Computed values

## bare monoclinic ZrO2(-111), reaction SiH3(NiPr2) → SiH3* + NiPr2* (dissociative adsorption), 1.33 nm² cell
r2SCAN+rVV10 results
remark: charges from the smooth valence density
total Bader charge of the atoms that came from the gas (at the transition state): 0.18 e
total Bader charge of the atoms that came from the gas (with the products adsorbed): 0.18 e